With HSE06 hybrid DFT, we obtain for potassium incorporated on the gallium sublattice in beta-Ga2O3 (charge +2, spin 2, on the Ga site with 4 O at a mean 1.84 Å, about C1 symmetry, nucleus: O with 2 Ga at 1.85 to 1.87 Å and 1 K at 2.29 Å, 3.77 Å from the atom with the most spin) (remark: a lower, rearranged state exists; the ground state is unsure) a ¹⁷O A-tensor eigenvalue of smallest magnitude of 8.50 MHz, an intermediate-magnitude principal value of the ¹⁷O hyperfine tensor of 8.53 MHz, a largest-magnitude principal value of the ¹⁷O hyperfine tensor of -67.3 MHz and a core correction A1c to the ¹⁷O Fermi-contact hyperfine coupling of 21.5 MHz. With LAK on r2SCAN geometries, we obtain for ZnSe (F-43m) with I on 6.25% of the Se sites (1.4×10²¹ cm⁻³) (periodic array of neutral dopants, at the undoped r2SCAN lattice, no spin-orbit coupling) (remark: the same calculation in HSE06 missed its lab check; the sampled k-points may miss some valleys) an absorption-edge upshift ΔE (undoped host + jellium, same electron concentration n) of 1.370 eV, an optical effective mass m*_opt of the dopant-free host with as many extra electrons and a uniform neutralizing background of 0.412 m₀ and an unscreened ħω_p (undoped host, same electron count, jellium background) of 2.14 eV. With transition-state theory on RPBE with PBEsol's prefactor, we obtain for one adsorbed Mg atom on an Ru(10-10) substrate (remark: the same calculation in r2SCAN+rVV10 missed its lab check on barriers; the program warned about an electronic state; the slab's magnetism may be an artefact) a rate constant k_hop(25 °C) per path, easiest direction of 4.5e+10 s⁻¹ and a rate constant k_hop(100 °C) per path, easiest direction of 1.1e+11 s⁻¹. With r2SCAN+rVV10, we obtain for a cluster of 3 Au atoms on Mo(110) precovered with 0.5 ML of O at threefold sites in a (2×1) pattern (most stable configuration found, no reaction with the surface) (remark: this method missed its lab check) a cluster binding energy per atom vs. separated adatoms on the surface (positive = bound) of 0.18 eV, an energy required to detach a single atom from the cluster onto the bare surface as an isolated adatom of 0.35 eV, an energy per atom relative to the bulk metal of 0.30 eV and an Eb/n relative to isolated gas-phase atoms (positive = bound) of 3.52 eV. With r2SCAN-D4//ωB97X-D3(BJ), we obtain for the reactant complex of the gas-phase abstraction Al(C2H5)3 + O → Al(C2H4)(C2H5)2 + OH (triplet) (remark: not checked against measurements) an enthalpy minus the summed enthalpies of the isolated reactants, all at 298 K of -238.7 kJ mol⁻¹. With PBEsol on HSE06 geometries, we obtain for the manganese-zinc pair (Mn_Ga–Zn_Ga) in wurtzite GaN (#186) (q = +1, S = 1, approx. Cs point group) a summed spin population Σρ(Ga) of 0.12 electrons, a summed spin population Σρ(Mn) of 1.76 electrons, a summed spin population Σρ(N) of 0.11 electrons and a summed spin population Σρ(Zn) of 0.01 electrons. With harmonic transition-state theory on RPBE//rev-vdW-DF2, we obtain for the reaction cyclo[C(CH3)(NCH3)N(CH3)SiH2]* → SiH2N(C(CH3)(NCH3))(CH3)* on Ni/Si-terminated NiSi(010) (axes b < a < c) (remark: the barrier may be far too high, as the path may not begin at the reactant's lowest pose; the path may not begin at the reactant's pose) a lg(k_rev/s⁻¹) at 300 °C of 4.1. With DD-RSH-CAM, we obtain for Bi on In's site in InAl3As4 (P-43m) (an ordered alloy) an emission bandwidth at 300 K for electron capture by a center of charge +1 of 0.20 eV. With GGA-PBEsol, we obtain for the band of the Mo-Cl stretch of Cl bonded to Mo (mixed with the La-O stretch of O bonded to La and Mo; one mode per cell) at the reacting site after the step MoO2Cl2 → MoO2Cl* + Cl* on bare hexagonal La2O3(0001) (1.2 nm² cell) (remark: the product may have lower forms) a mean bond length ⟨r⟩ of the stretching bonds of 2.286 Å. With PBEsol on HSE06 geometries, we obtain for the indium-nitrogen pair (In_Hf–N_O) in monoclinic HfO2 (#14) (charge +1, spin 1/2, on the O site with 3 Hf at a mean 2.08 Å, about C1 symmetry, nucleus: Hf with 7 O at 2.05 to 2.27 Å, 3.08 Å from the atom with the most spin) (remark: the isotropic part lacks core polarization) a Hf-177 isotropic HFCC of 19.1 MHz and a ¹⁷⁷Hf anisotropic hyperfine parameter b (A∥ = a + 2b) of 1.84 MHz. Calculations on the reaction CoCp(CO)2* → CoCp(CO)* + CO* on Si-terminated CoSi2(111) precovered with 16.1 Si per nm² (1.49 nm² cell) with harmonic transition-state theory on RPBE//rev-vdW-DF2 (remark: may be too fast, as any rise to the separated fragments isn't counted; the reactant is unbound in this method, so this means little) yield a log10(kf/s⁻¹) at 200 °C of 6.2, a log10(kf/s⁻¹) at 300 °C of 7.5 and a log10(kf/s⁻¹) at 400 °C of 8.4. With HSE06 hybrid DFT, we obtain for defect complex V_O + 2 H near the heterointerface of an amorphous ZrO2 film on amorphous SiO2 (a-ZrO2 side of interface 1, d = 1.2 Å) (remark: one site in one model) a total spin moment in charge state +1 of 1 μB and a largest Hirshfeld-projected spin on any one atom, an Zr atom, charge state +1 of 0.45 μB.